Simulation summary

r2SCAN+rVV10 predicts that HfCl4 on clean Pt(111) (coverage 0.94 per nm², intact) (remark: this method missed its lab check) has an adsorption energy (negative if bound) of -2.01 eV. rev-vdW-DF2//r2SCAN+rVV10 gives SiPh(OMe)3 adsorbed on α-cristobalite SiO2(101) with 2.4 OSiMe3 and 2.4 OH per nm² (coverage 0.61 per nm², intact) (remark: not checked against measurements; one of several forms of this termination) an adsorption energy (negative if bound) of -0.75 eV. HSE06-D3//r2SCAN+rVV10 predicts that TiCl4 adsorbed on the clean α-Al2O3(1-102) surface (coverage 0.82 per nm², intact) (remark: not checked against measurements) has an adsorption energy (negative if bound) of -3.34 eV. optB88-vdW//rev-vdW-DF2 predicts that chd adsorbed on N/Ti-terminated TiN(100) (chd: 1,3-cyclohexadiene) (remark: the same calculation in rev-vdW-DF2 missed its lab check) has an adsorption energy (negative if bound) of -0.93 eV and a formation energy (against CH4(g) and H2(g)) of 5.58 eV. r2SCAN+rVV10 predicts that GaMe3 adsorbed on AlN(0001), with NH2 on three in four of the top Al atoms and NH3 on the rest (coverage 1.00 per nm², intact) (remark: not checked against measurements; the slab has an unscreened polarization field) has an adsorption energy (negative if bound) of -0.83 eV. ωB97M-V//r2SCAN+rVV10 gives trisilylamine adsorbed on Si(100)-(2×1), with one Cl on each dimer atom (coverage 0.85 per nm², intact) (remark: not checked against measurements) an adsorption energy (negative if bound) of -0.40 eV. vdW-DF2 predicts that MoF6 on Mo(110) bearing a (2×1) half layer of O at threefold sites (coverage 0.89 per nm², intact) (remark: not checked against measurements; partly dissociated, with a bond stretched by over 18%; at best metastable, as a reacted form is lower in r2SCAN+rVV10; a bond of the surface opens) has an adsorption energy (negative if bound) of -1.59 eV. optB88-vdW//rev-vdW-DF2 predicts that surface-bound CO on IrSi (011) in the b < a < c axis setting, Si-terminated (remark: the same calculation in rev-vdW-DF2 missed its lab check) has an adsorption energy (negative if bound) of -1.44 eV and a formation energy (against CH4(g), H2O(g) and H2(g)) of 1.19 eV. ωB97M-V//r2SCAN+rVV10 predicts that pyridine adsorbed on hydroxylated monoclinic HfO2(-111), with 2.3 terminal OH and 2.3 bridging OH per nm² (coverage 0.76 per nm², intact) (remark: not checked against measurements) has an adsorption energy (negative if bound) of -1.50 eV. ωB97M-V//r2SCAN+rVV10 gives HfCl4 on (2×1) Si0.5Ge0.5(100) with the dimer dangling bonds saturated by chlorine, one Cl per dimer atom (coverage 0.82 per nm², intact) (remark: not checked against measurements; one random arrangement of the alloy) an adsorption energy (negative if bound) of -0.40 eV. RPBE-D3//r2SCAN+rVV10 predicts that SiH4 adsorbed at the bare (100) facet of MgO (coverage 0.71 per nm², intact) (remark: not checked against measurements) has an adsorption energy (negative if bound) of -0.45 eV. RPBE//rev-vdW-DF2 gives the cyclic fragment cyclo[C(CH3)(SiI3)CHCHCHCH] on the Si-terminated PtSi(011) slab (cell axes b < a < c) (remark: the same calculation in rev-vdW-DF2 missed its lab check) an adsorption energy (negative if bound) of -0.36 eV and a formation energy (against CH4(g), SiH4(g), HI(g) and H2(g)) of 5.37 eV. RPBE-D3//r2SCAN+rVV10 gives clean p(2×2) Ge(100) with tilted (buckled) surface dimers and adsorbed PH3 (coverage 0.78 per nm², intact) (remark: the same calculation in r2SCAN+rVV10 missed its lab check) an adsorption energy (negative if bound) of -0.76 eV. RPBE//rev-vdW-DF2 gives O2 adsorbed on Ru(10-15) (remark: the same calculation in rev-vdW-DF2 missed its lab check; some starts fell apart, so it may be short-lived) an adsorption energy (negative if bound) of -2.23 eV and a formation energy (against H2O(g) and H2(g)) of 2.49 eV. optB88-vdW//rev-vdW-DF2 predicts that adsorbed CH4 on NiAl(110) (mixed Al/Ni termination, CH3 precoverage 8.5 nm⁻²) (0.94 nm² cell) (remark: the same calculation in rev-vdW-DF2 missed its lab check on clean surfaces) has an adsorption energy (negative if bound) of -0.18 eV and a change in adsorption energy from the clean surface (positive if weaker) of -0.04 eV. rev-vdW-DF2 predicts that HCl on chlorine-covered, Al-terminated θ-CuAl2(001) (Cl coverage 9.6 nm⁻²) (1.46 nm² cell) (remark: this method missed its lab check on clean surfaces; the surface itself rearranges; the layer has a lower arrangement that the search missed; may include a further rebuilding of the surface) has an adsorption energy (negative if bound) of -0.37 eV. r2SCAN+rVV10//rev-vdW-DF2 predicts that surface-bound MoI4 on silicon-terminated Mo3Si(110) (remark: the same calculation in rev-vdW-DF2 missed its lab check) has an adsorption energy (negative if bound) of -3.80 eV and a formation energy (against Mo(s), HI(g) and H2(g)) of -5.16 eV. vdW-DF2 gives HF on clean Rh(111) (coverage 1.01 per nm², intact) (remark: the same calculation in r2SCAN+rVV10 missed its lab check) an adsorption energy (negative if bound) of -0.17 eV. rev-vdW-DF2//r2SCAN+rVV10 gives NF3 adsorbed on hydroxylated wurtzite ZnO(10-10), with 3.0 terminal OH, 3.0 bridging OH and 3.0 H2O per nm² (coverage 0.75 per nm², intact) (remark: not checked against measurements; at best metastable, as a reacted form is lower in r2SCAN+rVV10) an adsorption energy (negative if bound) of -0.17 eV. RPA+rSE@PBEsol//r2SCAN+rVV10 predicts that SiH4 adsorbed at the bare (110) facet of InP (coverage 0.68 per nm², intact) (remark: not checked against measurements) has an adsorption energy (negative if bound) of -0.31 eV. RPA@PBEsol//r2SCAN+rVV10 predicts that HCl adsorbed at the hydroxylated (111) facet of bixbyite-structured Y2O3 bearing 3.1 bridging OH groups per nm² (coverage 0.52 per nm², intact) (remark: not checked against measurements; at best metastable, as a reacted form is lower in r2SCAN+rVV10) has an adsorption energy (negative if bound) of -0.23 eV. RPBE-D3//r2SCAN+rVV10 predicts that O3 on unpassivated hexagonal La2O3(0001) (coverage 0.83 per nm², intact) has an adsorption energy (negative if bound) of -0.53 eV. rev-vdW-DF2 gives HCl on clean Ir(111) (coverage 0.98 per nm², intact) (remark: the same calculation in r2SCAN+rVV10 missed its lab check; at best metastable, as a reacted form is lower in r2SCAN+rVV10) an adsorption energy (negative if bound) of -0.24 eV. ωB97M-V//r2SCAN+rVV10 gives SiMe3(NMe2) adsorbed on diamond(100)-(2×1), with one H on each dimer atom (coverage 0.99 per nm², intact) (remark: not checked against measurements) an adsorption energy (negative if bound) of -0.65 eV.